Calculated properties

compound  symmetry  functional  current spin polarisation P [%]
CsMnZrSe3  Cmcm  r2SCAN+rVV10  -100
Rb3Sr(BO3)2  P-3m1  r2SCAN meta-GGA  -100
Cu3SnBr2F6  C2/m  r2SCAN+U  -94
CsYbInTe3  Cmcm  r2SCAN+rVV10  26
CeBi2O4Te  P4/mmm  r2SCAN+U  -8
Sr2Eu2SbAsO  I4mm  r2SCAN+rVV10  78
Cs2Ce2PuS6  C2/m  r2SCAN+rVV10  100
Cu2AsF6  C2/c  r2SCAN+U+rVV10  -100
V3F10  Pmma  r2SCAN+U  100